According to r2SCAN, an H interstitial at the coincidence-lattice interface between NiAl(110) and N-terminated wurtzite AlN(000-1) (areal solute density 1/0.93 nm⁻², commensurate 8:11 surface cells, θ = 12.4°, ε(AlN) = 3.7%, -2.7%) (remark: not checked against measurements; an idealized interface, with no sites tried inside the AlN; the conductor would break within itself first; includes a transfer of charge that parted faces wouldn't have) has a surface segregation energy of an interstitial solute from bulk NiAl onto the AlN fracture surface (< 0 when bound) of -3.22 eV.